Computed values

| formula | space group | method | remark | ΔH$_{mix}$ relative to PbS (Fm$\bar{3}$m) and CdS (Fm$\bar{3}$m) [meV atom⁻¹] |
|---|---|---|---|---|
| CdPbS2 | P4/mmm | optB88-vdW | doubtful: it includes the strain energy of another functional's geometry | 64.91 |